First-principles data

SrCaYAgSe4 (space group P2/m), biaxially strained by +0.8% in the (001) plane / MACE-MPA-0 (machine-learned potential) / volume: 27.0 A^3/atom
SrPtGe3 (space group I4mm) / PET-OMat-S (machine-learned potential) / volume: 21.1 A^3/atom
Ca2InGaN2 (space group P4mm), at 6 GPa / PET-OMat-S (machine-learned potential) / volume: 16.3 A^3/atom
NaCu2PSeS3 (space group Cm) / DFT-PBEsol / volume: 19.2 A^3/atom